DFT results

* ScBrI2 (#12), at 1.5 GPa: DFT-LDA minimum optical phonon frequency ω_min at the Γ point (imaginary modes negative) 45.28 cm-1
* VTl2F4 (I4/mmm), +2.4% biaxial strain in the (001) plane: PET-OMat-S (machine-learned potential) minimum optical phonon frequency ω_min at the Γ point (imaginary modes negative) 28.38 cm-1
* LuWN3 (#11): PET-OMAD-S (machine-learned potential) minimum optical phonon frequency ω_min at the Γ point (imaginary modes negative) 79.25 cm-1
* AlBP2 (#156): DFT (PBEsol) minimum optical phonon frequency ω_min at the Γ point (imaginary modes negative) 119.5 cm-1, κl,avg (300 K) 56.65 W/(m K), in-plane (⊥ c) lattice thermal conductivity at 300 K 59.43 W/(m K), phonon thermal conductivity along the c-axis at 300 K 51.09 W/(m K), isotropic average of the lattice thermal conductivity tensor at 300 K in the absence of isotopic disorder 57.44 W/(m K)
* Ta3Ru (P4/mmm): r2SCAN meta-GGA minimum optical phonon frequency ω_min at the Γ point (imaginary modes negative) 117.2 cm-1
* VNi (#123): r2SCAN meta-GGA minimum optical phonon frequency ω_min at the Γ point (imaginary modes negative) 206.7 cm-1
* α-quartz silica, at 4 GPa: DFT (PBEsol) minimum optical phonon frequency ω_min at the Γ point (imaginary modes negative) 140.8 cm-1, κl,avg (300 K) 10.04 W/(m K), in-plane (⊥ c) lattice thermal conductivity at 300 K 6.979 W/(m K), phonon thermal conductivity along the c-axis at 300 K 16.15 W/(m K), isotropic average of the lattice thermal conductivity tensor at 300 K in the absence of isotopic disorder 10.06 W/(m K); vs expt.: SiO2 (quartz, P3121) at ambient pressure: thermal conductivity 8.8 W/(m K) (soil mineral component), thermal conductivity 13 W/(m K) (single crystal, along c, 298 K); SiO2 (α-quartz, P3121) at ambient pressure: thermal conductivity 6.5 W/(m K) (single crystal, in the basal plane)
* MgSc2GeO6 (#146): r2SCAN meta-GGA minimum optical phonon frequency ω_min at the Γ point (imaginary modes negative) 207.8 cm-1, average high-frequency dielectric constant 3.983, direction-averaged n(0) 1.996, double refraction (ne − no) -0.051
* Mg2ScTaO6 (#146), +1.5% biaxial strain in the (0001) plane, other dimensions held: DFT (PBEsol) minimum optical phonon frequency ω_min at the Γ point (imaginary modes negative) 183.4 cm-1, average high-frequency dielectric constant 4.371, direction-averaged n(0) 2.091, double refraction (ne − no) -0.041
* ScGaAlN3 (#156): PET-MAD-S 1.6 (machine-learned potential) minimum optical phonon frequency ω_min at the Γ point (imaginary modes negative) 140.4 cm-1
* TiPtHg (#129), +2.4% shear strain between [100] and [001]: r2SCAN meta-GGA minimum optical phonon frequency ω_min at the Γ point (imaginary modes negative) 39.71 cm-1
* Nb5Fe (#123), +0.8% biaxial strain in the (001) plane: DFT (PBEsol) minimum optical phonon frequency ω_min at the Γ point (imaginary modes negative) 62.55 cm-1
* RbLiSnCl6 (#149), +1.6% biaxial strain in the (0001) plane: DFT (PBEsol) minimum optical phonon frequency ω_min at the Γ point (imaginary modes negative) 41.58 cm-1
* PSCl (P3m1): PET-MAD-S 1.6+D3(BJ) (machine-learned potential) minimum optical phonon frequency ω_min at the Γ point (imaginary modes negative) 58.33 cm-1
* ZrCu2Ni2Ga (#44): HSE06 hybrid DFT minimum optical phonon frequency ω_min at the Γ point (imaginary modes negative) 52.35 cm-1
* Ti4Zn3 (#191): DFT (PBEsol) minimum optical phonon frequency ω_min at the Γ point (imaginary modes negative) 130.5 cm-1